DFT results

GaGe8As [Imm2, orthorhombic], (051) surface
functional: r²SCAN
remark: may be polar
surface energy γ: 1.06 J/m2

Ti2CO [R-3m, rhombohedral], (10-14) surface
functional: r²SCAN
surface energy γ: 1.66 J/m2

ReB2-type ruthenium diboride, (10-11) surface
functional: r²SCAN+rVV10
surface energy γ: 2.83 J/m2

ordered Hf0.5Zr0.5 [P-6m2, hexagonal], (10-11) surface
functional: r²SCAN
surface energy γ: 1.85 J/m2

NbNaSb2O6 [Pa-3, cubic], (100) surface
functional: r²SCAN+U
remark: perhaps lowered by a distortion
surface energy γ: 0.78 J/m2

Hg2Sr3H4 [I4/mmm, tetragonal], (105) surface
functional: r²SCAN
surface energy γ: 0.47 J/m2

ordered Sn0.5Ge0.5Te [P21/m, monoclinic], (011) surface
functional: r²SCAN
surface energy γ: 0.19 J/m2

rhenium triboride [P-6m2, hexagonal], (21-30) surface
functional: PBEsol
surface energy γ: 3.66 J/m2